Simulation summary

LAK predicts that Zr3VMo2Ge4 (Amm2) (remark: doubtful: it includes the strain energy of another functional's geometry) has a formation energy from the elements of -0.51 eV/atom. r2SCAN gives a slab cut parallel to the (100) plane of NiSiSe (about 8 Å thick, with Te for the outermost Se) a conduction band minimum below the vacuum level of 4.57 eV. r²SCAN+D3(BJ) gives P substituting for O (site 1 of 6) in Y4Zr3O12 (P-1) (1 in 24) a total spin magnetic moment of the cell of 1 μ_B and a largest atomic spin magnetic moment of 0.425 μ_B. rVV10 gives neutral antisite zirconium on the hafnium sublattice (ZrHf) in HfZrS2Se2 (P2_1/m) (24-atom cell, from the pure elements) a defect formation enthalpy ΔH_f of -0.07 eV. Stillinger-Weber (force field) predicts that Zn2SSe (I-42d) has an atomic volume of 21.5 Å³/atom. mTASK gives the (110) surface of monoclinic aluminum niobate (C2/m) (10.7 Å film) a calculated smallest valence-to-conduction band gap at the same k-point of 4.744 eV. r2SCAN predicts that a cadmium-for-aluminum substitution (CdAl) in β1-Cu3Al (25% Cd) has a unit cell dimension a of 5.841 Å, an average distance from the dopant site to its 8 nearest neighbors of 2.612 Å and a lattice volume change on a per-atom basis of 3.146 %. HSE06 gives Al substituting for B in BaB2VO6 (R-3) (1 in 8) (remark: doubtful) a calculated largest energy gap near the Fermi level of 2.454 eV.